DFT results

Mo3Cu2Rb2O12 in C2/c by r2SCAN+U => calculated band-gap energy 2.33 eV
Ga5Cu7Zr in Imm2 by DFT (r2SCAN) => calculated band-gap energy 0.00 eV
Ni3Sc7 in P63mc by DFT (r2SCAN) => calculated band-gap energy 0.00 eV
CaSr3Br8 in R-3m by hybrid DFT (HSE06) => calculated band-gap energy 5.47 eV
K2PuSi2O6 in R-3m by DFT (r2SCAN) => calculated band-gap energy 1.13 eV
Ir3Rh2Fe3 in Pmmm by DFT (r2SCAN) => calculated band-gap energy 0.00 eV
HgSe in Pnma by hybrid DFT (HSE06) => calculated band-gap energy 0.79 eV; vs experiment: HgSe (F-43m): band gap 0.0 eV (zero-gap material)
OsCuBr6 in C2/m by hybrid DFT (HSE06) => calculated band-gap energy 1.63 eV
CdLiFrSe2 in I-4m2 by hybrid DFT (HSE06) => calculated band-gap energy 2.46 eV
Rh2Fe3 in P4/mmm by DFT (r2SCAN) => calculated band-gap energy 0.00 eV
InI in Cmcm by hybrid DFT (HSE06) => calculated band-gap energy 1.41 eV
MoHgCsCl6 in P312 by hybrid DFT (HSE06) => calculated band-gap energy 2.98 eV